DFT results

According to PET-OMat-S (machine-learned potential), VTiMnS4(010) surface [Cm] (4.9 Å film) has a γ_surf of 0.58 J m⁻².
At the HSE06 hybrid DFT level, alpha-cristobalite silica(101) surface (12.3 Å film) shows a γ_surf of 0.62 J m⁻². As measured, SiO2 (phase not stated) has a mean surface energy of 0.307 J/m² (silica).